Formula & Space group & Case & Method & Result \\
\hline
TaWSi2C4 & I-4 & periodic 1/1 multilayer & PET-OMAD-S (machine-learned potential) & compression modulus 213 GPa \\
Ti2Ta2CN & Cmmm & periodic 1/1 multilayer & PET-OMat-S (machine-learned potential) & compression modulus 221 GPa \\
Cs2WBr3Cl3 & R-3m & 2 + 2 superlattice & MACE-MPA-0 (machine-learned potential) & arithmetic mean of the Voigt and Reuss shear moduli 4.08 GPa; E_Hill 9.98 GPa; Poisson's ratio (Voigt–Reuss–Hill average) 0.224; polycrystalline longitudinal elastic wave velocity v_l 1.677 km/s; S-wave velocity of the polycrystalline material 1.000 km/s; Debye characteristic temperature from elastic data 99.81 K \\
Zn4TeSSe2 & P3m1 & periodic 2/2 multilayer & DFT (LDA) & volume per atom 21.9 Å³/atom \\